DFT results

| crystal | system | theory | remark | enthalpy at 298 K relative to the separated reactants [kJ/mol] |
|---|---|---|---|---|
| the reactant complex of the gas-phase oxidative addition RuCl4 + N2H4 → Ru(NH2)2Cl4 | singlet | r2SCAN-D4//ωB97X-D3(BJ) | not checked against measurements; a ground state's spin is unsure; spin-contaminated | -129.0 |
| intermediate of the proton-transfer (protolysis) reaction Ta(NH<sub>2</sub>)I<sub>4</sub> + NH<sub>3</sub> → Ta(NH<sub>2</sub>)<sub>2</sub>I<sub>3</sub> + HI in the gas phase | singlet spin state, no reacting bonds other than H–N (old) and Ta–N (new) | PBE0-D3(BJ)//ωB97X-D3(BJ) | not checked against measurements | -11.9 |
| intermediate complex on the reactant side of the transition state for the gas-phase insertion RhCl₃ + SiHCl → Rh(SiHCl₂)Cl₂ | 2S+1 = 1 | r2SCAN-D4//ωB97X-D3(BJ) | not checked against measurements; a ground state's spin is unsure | -119.3 |
| the reactant complex of the gas-phase protolysis TaF4I + HI → TaF3I2 + HF | singlet | ωB97M-V//ωB97X-D3(BJ) | not checked against measurements | -20.7 |
| reactant complex of the gas-phase protolysis Ru(acac)2(CO)2 + HCl → Ru(acac)Cl(CO)2 + Hacac | singlet; Hacac: acetylacetone (enol), acac: acetylacetonate | ωB97M-V//ωB97X-D3(BJ) | not checked against measurements | -32.7 |
| reactant complex of the gas-phase ligand exchange Ti(CH3CH(CH3)O)4 + Al(CH3)3 → Ti(CH3CH(CH3)O)3(CH3) + Al(CH3CH(CH3)O)(CH3)2 | in the singlet electronic state | r2SCAN-D4//ωB97X-D3(BJ) | not checked against measurements | -111.0 |
| ligand-transfer intermediate in the gas-phase reaction GaH(CH<sub>3</sub>)<sub>2</sub> + AlH<sub>3</sub> → GaH<sub>2</sub>(CH<sub>3</sub>) + AlH<sub>2</sub>(CH<sub>3</sub>) | in the singlet state, with the new bonds and those yet to be cleaved | PBE0-D3(BJ)//ωB97X-D3(BJ) | not checked against measurements | -109.0 |
| the reactant complex of the gas-phase ligand exchange MoH(O)2Br + BH3 → MoH2(O)2 + BH2Br | singlet | PBE0-D3(BJ)//ωB97X-D3(BJ) | not checked against measurements | -158.9 |
| the product complex of the gas-phase abstraction MoCl5 + GeH3 → MoCl4 + GeH3Cl | triplet | r2SCAN-D4//ωB97X-D3(BJ) | not checked against measurements | -221.9 |
| prereaction complex for the ligand exchange Ti(CH<sub>3</sub>)Cl<sub>3</sub>(g) + AlH(CH<sub>3</sub>)<sub>2</sub>(g) → TiH(CH<sub>3</sub>)Cl<sub>2</sub>(g) + Al(CH<sub>3</sub>)<sub>2</sub>Cl(g) | in the singlet electronic state | PW6B95-D3(BJ)//ωB97X-D3(BJ) | not checked against measurements | -54.3 |
| product complex of the gas-phase abstraction Cu(acac)2 + NH2 → Cu(CH3C(O)CHC(CH2)O)(acac) + NH3 | triplet; acac: acetylacetonate | ωB97M-V//ωB97X-D3(BJ) | not checked against measurements | -85.1 |
| pre-reactive complex for the protonolysis reaction TaF<sub>5</sub> + PH<sub>3</sub> → Ta(PH<sub>2</sub>)F<sub>4</sub> + HF in the gas phase | in the singlet electronic state | PBE0-D3(BJ)//ωB97X-D3(BJ) | not checked against measurements | -58.5 |
| gas-phase reactant complex of NiCl<sub>2</sub> + CH<sub>3</sub>C(O)OH -> Ni(CH<sub>3</sub>C(O)O)Cl + HCl (protolysis) | triplet multiplicity | r2SCAN-D4//ωB97X-D3(BJ) | not checked against measurements | -110.0 |
| the product complex of the gas-phase ligand exchange Rh(Me-amd)(CO)2 + GeH4 → RhH(CO)2 + GeH3N(C(CH3)(NCH3))(CH3) | singlet; Me-amd: N,N'-dimethylacetamidinate | PBE0-D3(BJ)//ωB97X-D3(BJ) | not checked against measurements | -5.4 |
| the product complex of the gas-phase ligand exchange SnH2Cl2 + AlH3 → SnH3Cl + AlH2Cl | singlet | ωB97M-V//ωB97X-D3(BJ) | not checked against measurements | -138.2 |
| the product complex of the gas-phase ligand exchange BBr3 + Al(CH3)2Cl → BBr2Cl + Al(CH3)2Br | singlet | r2SCAN-D4//ωB97X-D3(BJ) | not checked against measurements | -39.2 |
| precursor complex for the gas-phase WO<sub>2</sub>Cl<sub>2</sub> + GeH<sub>2</sub> → WO<sub>2</sub>(GeH<sub>2</sub>Cl)Cl insertion | in the singlet electronic state | PW6B95-D3(BJ)//ωB97X-D3(BJ) | not checked against measurements | -100.6 |
| reactant complex of the gas-phase insertion Pt(MeCp)(CH3)3 + SiHCl → Pt(SiHClCH3)(MeCp)(CH3)2 | in the singlet electronic state | ωB97M-V//ωB97X-D3(BJ) | not checked against measurements | -25.4 |
| reactant complex of the gas-phase abstraction Rh(C2H4)2(acac) + O → Rh(CH3C(O)CHC(CH2)O)(C2H4)2 + OH | triplet; acac: acetylacetonate | r2SCAN-D4//ωB97X-D3(BJ) | not checked against measurements | -145.7 |
| prereaction complex for the ligand exchange YCl<sub>3</sub>(g) + SiH<sub>2</sub>I<sub>2</sub>(g) → YCl<sub>2</sub>I(g) + SiH<sub>2</sub>ClI(g) | in the singlet electronic state | ωB97M-V//ωB97X-D3(BJ) | not checked against measurements | -66.9 |
| product complex of the gas-phase ligand exchange SiH(N(CH3)2)3 + Al(CH3)3 → SiH(CH3)(N(CH3)2)2 + Al(N(CH3)2)(CH3)2 | in the singlet electronic state | r2SCAN-D4//ωB97X-D3(BJ) | not checked against measurements | -114.7 |
| prereaction complex for the ligand exchange SnH<sub>3</sub>(CH<sub>3</sub>)(g) + BH<sub>3</sub>(g) → SnH<sub>4</sub>(g) + BH<sub>2</sub>CH<sub>3</sub>(g) | in the singlet electronic state | ωB97M-V//ωB97X-D3(BJ) | not checked against measurements | -59.3 |
| product complex of the gas-phase reaction Ru(EtCp)(dmpd) + SiH(NH2)3 → RuH(EtCp) + Si(NH2)3(CH(C(CH2)(CH3))2) | singlet; second reactant: a molecular model of a hydride on nitride; surface modeled: silicon nitride; dmpd: 2,4-dimethylpentadienyl | PBE0-D3(BJ)//ωB97X-D3(BJ) | not checked against measurements | -1.8 |
| complex of NbF<sub>4</sub> with GeH<sub>3</sub>F produced in the gas-phase abstraction reaction between NbF<sub>5</sub> and GeH<sub>3</sub> | in the doublet electronic state | ωB97M-V//ωB97X-D3(BJ) | not checked against measurements | -84.6 |